Simulation summary

| compound | symmetry | system | functional | remark | result |
|---|---|---|---|---|---|
| ordered WSe<sub>1.25</sub>Te<sub>0.75</sub> | No. 6 | neutral V<sub>Se</sub> (site 1 of 5), 24-atom simulation cell, with respect to the elemental phases | rev-vdW-DF2 | - | formation energy 3.5 eV |
| Pb5S4Se | C2/m | neutral S-on-Pb antisite (next to 4 S and 2 Se), 30-atom cell | HSE06 | - | computed largest spacing between adjacent energy levels near the Fermi level 1.059 eV; computed occupied-unoccupied gap 1.059 eV |
| TaWS<sub>2</sub>Se<sub>2</sub> | No. 156 | neutral V<sub>Ta</sub>, supercell size: 24 atoms | PBE+D3(BJ) | - | mean radial displacement of the defect's first coordination shell (positive outward) 0.026 angstrom; maximum change in position of a host atom 0.138 angstrom |
| MnP-type PdSn | - | (100) slab, thickness t = 12.3 Å | PBE | - | average nearest-neighbor distance ⟨d<sub>NN</sub>⟩ 2.705 angstrom; separation of the film's two opposite outermost atomic planes 11.55 angstrom; shortest nearest-neighbor distance 2.654 angstrom |
| Si3GeSn2 | Imm2 | (100) surface, 4.1 Å film, hydrogen-capped | HSE06@PBE | - | ionization potential (IP) 5.2 eV |
| InAlP2 | P-4m2 | neutral P interstitial, 32-atom cell, from the pure elements | SevenNet-0+D3(BJ) (machine-learned potential) | - | formation energy 2.1 eV |
| FeTeSe | No. 31 | (100) slab, thickness t = 3.8 Å | PBE | doubtful | work function 4.7 eV |
| Ca<sub>2</sub>PbO<sub>4</sub> | No. 55 | - | MACE-MPA-0 (machine-learned potential) | - | incompressibility 107 GPa |
| GeSi<sub>2</sub>N<sub>4</sub> | No. 122 | Al<sub>Si</sub>, 1/8 substitution | SevenNet-l3i5 (machine-learned potential) | - | ΔE<sub>sub</sub> 0.7 eV |
| CsCl-type FeRh | - | (110) slab, thickness t = 10.5 Å | PBEsol | - | degree of spin polarisation around E<sub>F</sub> -55.99 %; largest on-site spin moment 3.191 μB |
| Ga<sub>4</sub>Al<sub>2</sub>N<sub>4</sub>SbP | No. 8 | - | r²SCAN | doubtful | N(E) within ~0.4 eV of E<sub>F</sub> 0.106 states/eV per atom |
| ordered WGe<sub>0.5</sub>Si<sub>1.5</sub> | No. 65 | (010) slab, thickness t = 4.0 Å | PET-OMAD-S (machine-learned potential) | - | E<sub>surf</sub> 2.2 J m-2 |